Simulation summary

ScGeTaO6 [P42nm], (100) surface, 9.3 Å film by LDA (remark: doubtful: it includes the strain energy of another functional's geometry) => γ_surf 1.48 J m⁻²
BeZnSe2 [Pna21], Cl substituting for Se (site 1 of 2), 1 in 16 by GW (G0W0@r2SCAN) => calculated largest energy gap near the Fermi level 1.578 eV, calculated energy separation between the highest filled and lowest empty states 0.936 eV
tetragonal Ag3Au [I4/mmm, tetragonal], V_Ag⁰ (site 2 of 2), 32-atom host supercell by mBEEF (remark: doubtful) => density of states within about 0.4 eV of the Fermi energy 0.256 states/eV per atom
orthorhombic ZnCaBaP2 (100) [Cmc21, orthorhombic], 8.3-Å-thick slab by r²SCAN => CBM depth below vacuum 2.36 eV
trigonal SnAl2Ba3O9 [P-3m1, trigonal] by MACE-MPA-0 (machine-learned potential) => ΔH_f -2.53 eV/atom
orthorhombic NiS2 (100) [Pnnm, orthorhombic], 9.0-Å-thick slab by PBEsol => density of states within about 0.2 eV of the Fermi energy 0.719 states/eV per atom
orthorhombic PdSr2O4 (010) [Pbam, orthorhombic], 4.9-Å-thick slab by r2SCAN+D3(BJ)-ATM => γ_surf 1.72 J m⁻²
trigonal ordered Mg0.25Cd0.75S0.25Te0.75 (11-20) [P3m1, trigonal], 4.5-Å-thick slab by N12-SX (remark: doubtful: it includes the strain energy of another functional's geometry) => γ_surf 0.15 J m⁻²